With r2SCAN, we obtain for indium oxide in C2/m a shortest interatomic distance involving In of 2.083 Å. With PBE+D3(BJ), we obtain for indium monotelluride in C2/m a shortest interatomic distance involving In of 2.855 Å. Calculations on wolframite-type indium vanadate in P2/c with PBEsol yield a shortest interatomic distance involving In of 2.085 Å.